Crystal  Space group  Method  Result
cubic ZrNi4Sn  #216  GGA-PBEsol  crystal density 9.25 g cm⁻³; density of states at the Fermi level 0.99 per eV per atom
Hg(IO3)2  P21  r2SCAN+D4  magnetic moment per atom 0.00 μB per atom
triclinic NaScSbBr7  #2  HSE  computed electronic band gap 3.87 eV
rhombohedral NaCo3CrS5  #166  r²SCAN  ΔH_f -0.78 eV atom⁻¹